Computed values

compound & system & functional & remark & ionization energy of the surface with the higher vacuum level [eV] & ionization energy of the surface with the lower vacuum level [eV] & electron affinity (EA) at the higher-vacuum-level face [eV] & depth of the conduction band minimum below the lower of the two surface vacuum levels [eV] & calculated band gap (counting any surface states) [eV] \\
\hline
a free-standing (001) film of 6 cation layers cut from tetragonal (P42/nmc) HfO2 & indexed on a 3.6 × 3.6 × 5.2 Å cell, with 2 H2O taken up on each face per 25 Å² cell & r²SCAN+rVV10 & not checked against measurements; the film left that phase as it relaxed, and what it became depends on the search; sensitive to the arrangement of H; the k-mesh can miss a band edge & 6.33 & 5.51 & 1.65 & 0.83 & 4.68 \\